First-principles data

- ScHfSi₂ (space group Amm2, orthorhombic): r2SCAN average interband ε₂ between 800 and 2500 nm 25